Calculated properties

| Crystal | Space group | Case | Method | Volume [Å³/atom] |
|---|---|---|---|---|
| InGa₂Se₄ | Pm | - | r²SCAN+D3(BJ) | 23.3 |
| Ge₂Si₃ | Imma | -2% biaxial strain in the (010) plane | MACE-MPA-0 (machine-learned potential) | 20.9 |